Computed values

| crystal | symmetry | system | expt. | theory | remark | result |
|---|---|---|---|---|---|---|
| KHCl2 | R-3m | - | - | AM05 | - | bulk modulus K 10 GPa |
| Ta3Nb2Rh | P4/mmm | -0.75% biaxial strain in the (001) plane | - | r2SCAN meta-GGA | - | a 3.243 Å; unit cell dimension c 9.792 Å; theoretical density 13.41 g/cm^3; average nearest-neighbor distance 2.806 Å; smallest first-neighbour distance of niobium 2.823 Å; first-shell Nb bond distance (max.) 3.341 Å |
| As2SSe2 | C2/m | at 2 GPa | - | MN12-SX | doubtful | harmonic mean of the directional hole effective masses 0.452 m_0 |
| cubic CS₂ | No. 205 | (001) biaxial strain, ε = +1.6% | unstrained CS2 (phase not stated): density 1.5539 g/cm³ (157.5 K) | HSE06+D3 | - | theoretical density 1.354 g/cm^3; average nearest-neighbor distance 1.542 Å; smallest first-neighbour distance of sulfur 1.542 Å; first-shell S bond distance (max.) 1.542 Å; out-of-plane strain normal to (001) -1.721 % |
| orthorhombic Pt₂NiCu₉ | No. 65 | - | - | HSE06 hybrid DFT | doubtful: it includes the strain energy of another functional's geometry | E_f -0.09 eV atom⁻¹ |
| monoclinic Cu₂HgGeSeTe₃ | No. 8 | (001) biaxial strain, ε = -2.4% | - | DFT (PBEsol) | - | V/N 26.2 Å^3/atom |
| InGaS3 | P61 | at 4.5 GPa | - | r2SCAN meta-GGA | - | V/N 21.5 Å^3/atom |
| monoclinic InBiS₂ | No. 12 | - | - | DFT (PBEsol) | - | a 16.93 Å; b lattice parameter 3.727 Å; unit cell dimension c 6.447 Å; theoretical density 6.383 g/cm^3; average nearest-neighbor distance 2.624 Å; conventional unit cell angle β 97.18 ° |